Calculated properties

PBE gives a neutral selenium interstitial in Hf₃Se₅Te (space group P3m1, No. 156) (36-atom host supercell) a density of states within about 0.4 eV of the Fermi level of 0.233 states/eV per atom.

PBE gives a neutral vacancy on the phosphorus sublattice (next to 3 B and 1 Ga) in GaBP₂ (space group R3m, No. 160) (in-plane biaxial strain of +1%, (0001) orientation (pseudocubic {111}), 28-atom simulation cell) a largest spin moment on one atom of 0.095 μB.

r2SCAN+D4 gives NaAg₂Al₃O₆ (space group C2/m, No. 12) (remark: doubtful) a hole mass (harmonic mean over directions) of 1.166 m_e.

RPBE gives a slab model of the (010) surface of FeCoB₂ (~8 Å thick, indexed on the ordered crystal's axes, outermost Fe replaced by Mn) a density of states within about 0.2 eV of the Fermi level of 0.680 states/eV per atom, a spin polarisation near the Fermi level of -17.60 % and a largest spin moment on one atom of 2.830 μB.

PBE predicts that a slab model of the (100) surface of platinum silicide (~11 Å thick, outermost Si replaced by Al) has a work function of 4.3 eV.

PBEsol predicts that Ag (space group Fm-3m) has a density of states within about 0.4 eV of the Fermi level of 0.277 states/eV per atom, a Drude plasma energy (mean over directions) of 9.227 eV and a resistivity times mean free path, ρλ (mean over directions) of 8.316 10⁻¹⁶ Ω m². When Ag (Fm-3m) is measured, the plasma energy is 8.88 eV (Drude fit to reflectance).

r2SCAN+D3(BJ) predicts that antimony replacing niobium in 3R-niobium disulphide (space group R3m, No. 160) (8.33% Sb-doped) has a lattice constant a of 3.352 Å, a lattice constant c of 18.18 Å, a mean distance from the doped site to its 6 nearest neighbours of 2.599 Å and a change in volume per atom of 1.516 %.

SCAN predicts that a neutral vacancy on the silicon sublattice (site 3 of 6) in SiGe (space group P3m1, No. 156) (Si-rich environment, 36 atoms per supercell) (remark: doubtful: it includes the strain energy of another functional's geometry) has a formation energy of 3.1 eV.

HSE03 predicts that Y₂AlN₃ (space group R3, No. 146) has a theoretical widest gap near the Fermi level of 3.412 eV and a theoretical gap between filled and empty levels of 3.412 eV.

PBE predicts that Mg₂Zn₂HF₇ (space group Cm, No. 8) has a volume of 12 Å³/atom.

HSE06@PBE gives the (010) surface of Be2CdZnTe3Se (space group Cm) (6.2 Å film) an ionization potential of 6.0 eV.

rSCAN gives a neutral tin-on-aluminum antisite defect in AlSnN₂H (space group P6̄m2, No. 187) (30 atoms per supercell, pure elements as reference) (remark: doubtful: it includes the strain energy of another functional's geometry) a formation energy of 3.1 eV.